DFT results

Crystal & System & Theory & Remark & Bader charge of the attacked P [e] & Bader charge of the leaving O [e] & Bader charge of the molecule's O [e] & Bader charge of the transferred H [e] \\
\hline
BPSG with an atomic ratio B:P:Si = 3:2:14 (modeled as Si$_{28}$B$_{6}$P$_{4}$O$_{75}$) & reaction P-O + H2O → P-OH + H-O of one molecule with one P-O bond, at one 1.58 Å bond picked for a low transition state, with the attacked P bonded to 4 O, and the leaving O to 1 P and 1 Si at an angle of 131° to the bond, with the molecule beside it, before it reacts & r2SCAN+rVV10 & the glass is a bond-switching model; other bonds change too & 3.80 & -1.60 & -1.40 & 0.67 \\